First-principles data

Q: What does GFN1-xTB (tight binding) give for ordered PbSe0.6Te0.4 in Immm?
A: The lowest zone-center optical phonon frequency (negative if imaginary) is -77.06 cm-1.

Task: estimate the HSE06 result for ordered Mg0.25Zn0.75Se0.5Te0.5 in Pm (in the CdZn3Se2Te2 lattice).
Answer: lowest zone-center optical phonon frequency (negative if imaginary) 47.17 cm-1

Q: What does r2SCAN give for gamma-TiAl (shear strain of +2.4% between the [001] and [110] directions)?
A: The lowest zone-center optical phonon frequency (negative if imaginary) is 273.9 cm-1.

Task: estimate the HSE06 result for CoAlGe in P4/nmm ((110) in-plane biaxial strain of +1%).
Answer: lowest zone-center optical phonon frequency (negative if imaginary) 141.8 cm-1

Q: What does PET-MAD-S 1.6 (machine-learned potential) give for Cu3Au-type Pt3Cd (ε_biax = +1.6% in the (001) plane, all other strains zero)?
A: The lowest zone-center optical phonon frequency (negative if imaginary) is 95.16 cm-1.

Q: What does r2SCAN+D3(BJ) give for ordered In0.5Sc0.5BN2 in I-42m?
A: The lowest zone-center optical phonon frequency (negative if imaginary) is 216.0 cm-1, the average ε∞ is 7.108, the directionally averaged long-wavelength refractive index is 2.666 and the double refraction (ne − no) is 0.392.

Task: estimate the r2SCAN result for Nb2VRh in P4/mmm.
Answer: lowest zone-center optical phonon frequency (negative if imaginary) 119.0 cm-1

Q: What does MACE-MPA-0 (machine-learned potential) give for MnP-type NiSi?
A: The lowest zone-center optical phonon frequency (negative if imaginary) is 144.7 cm-1.